Calculated properties

According to r²SCAN with spin-orbit coupling, LaLu2BiO6 in Pmc21 has a fraction of the CBM spin texture along a single axis (r2SCAN) of 99 % and a valley splitting Δv of the valence band edge at the r²SCAN level of 0.000 meV.
At the r²SCAN with spin-orbit coupling level, Li2MgSe4Si in I-4 shows a fraction of the CBM spin texture along a single axis (r2SCAN) of 57 % and a valley splitting Δv of the valence band edge at the r²SCAN level of 0.000 meV.